First-principles data

compound & symmetry & theory & result \\
\hline
KUO$_{3}$I & P2$_{1}$/m, No. 11 & hybrid DFT (HSE06) & calculated band gap 2.6 eV \\
Li$_{3}$Co$_{3}$(PO$_{4}$)$_{4}$ & P1, No. 1 & r2SCAN+U & nearest neighbours (P–O) 1.47 Å; nearest neighbours (Li–O) 1.82 Å; nearest neighbours (Co–O) 1.85 Å \\
Li$_{2}$AgNbS$_{4}$ & Pmn2$_{1}$, No. 31 & DFT (r2SCAN) & volume 22 Å³/atom \\
Mo4O11 & P1 & r2SCAN+U & electrons per atom (filled shells, Mo 4d) 3.4; band centre from the valence band top (filled shells, Mo 4d) -5.66 eV; electrons per atom (filled shells, O 2p) 4.7; band centre from the valence band top (filled shells, O 2p) -4.42 eV \\
KMgTiBr$_{6}$ & Cc, No. 9 & r2SCAN+U+rVV10 shifted to the HSE06 gap & refractive index at 589 nm (at 13° from c) 1.86; refractive index at 589 nm (along b) 1.88; refractive index at 589 nm (at 13° from a) 1.88 \\
C26H18N8O6 & P-1 & r2SCAN+rVV10 & mean Bader charge (C) 0.42 e; mean Bader charge (H) 0.25 e; mean Bader charge (O) -1.04 e; mean Bader charge (N) -1.13 e \\
CrMnAs$_{2}$ & Pmma, No. 51 & DFT (r2SCAN) & electrons per atom (filled shells, Cr 3d) 4.9; band centre from the Fermi level (filled shells, Cr 3d) -2.23 eV; electrons per atom (filled shells, Mn 3d) 5.5; band centre from the Fermi level (filled shells, Mn 3d) -3.52 eV; electrons per atom (filled shells, As 4s) 1.7; band centre from the Fermi level (filled shells, As 4s) -11.40 eV \\
dilanthanum triselenide & R-3c, No. 167 & r2SCAN+rVV10 & mean Bader basin volume (La) 23.0 Å³; mean Bader basin volume (Se) 39.9 Å³ \\
C$_{2}$H$_{8}$I$_{2}$N$_{4}$S$_{2}$ & C2/c, No. 15 & r2SCAN+rVV10 & mean Bader charge (C) 1.08 e; mean Bader charge (H) 0.47 e; mean Bader charge (N) -1.30 e; mean Bader charge (S) -0.07 e; mean Bader charge (I) -0.29 e \\
C$_{7}$H$_{12}$Cl$_{3}$NO$_{4}$ & P-1, No. 2 & r2SCAN+rVV10 & distance to the next valence band 0.04 eV \\
Sc$_{2}$Mg$_{3}$Al$_{2}$ & Cmmm, No. 65 & DFT (r2SCAN) & width of hyperbolic range 0.00 eV; mean interband ε2 from 800 to 2500 nm 56 \\
Mg2RhBi2 & I41/amd & r2SCAN+rVV10 & interband ε2 (0.5 eV) 89; interband ε2 (0.75 eV) 56; interband ε2 (1 eV) 33; interband ε2 (1.25 eV) 24; interband ε2 (1.5 eV) 20; interband ε2 (2 eV) 20 \\
Cu$_{2}$InSn & Pmm2, No. 25 & DFT (r2SCAN) & resistivity times mean free path along worst axis 13.2 ×10⁻¹⁶ Ω m² \\
iridium monoboride & Cmcm, No. 63 & DFT (r2SCAN) & elastic constant (C11) 520 GPa; elastic constant (C12) 159 GPa; elastic constant (C13) 264 GPa; elastic constant (C22) 287 GPa; elastic constant (C23) 72.6 GPa; elastic constant (C33) 344 GPa \\
Ni$_{2}$CuZn$_{3}$ & P4/mmm, No. 123 & DFT (r2SCAN) & interband ε2 (3 eV) 8.8; interband ε2 (5 eV) 7.9 \\
K3LiSe2 & Ibam & r2SCAN+rVV10 shifted to the HSE06 gap & onset of direct absorption at 1 per μm 3.04 eV; calculated onset above band gap 0.08 eV; onset of direct absorption at 10 per μm 3.77 eV; direct absorption at 589 nm 0.00 per μm; efficiency of an ideal solar cell 0.5 μm thick by direct absorption 4.2 % \\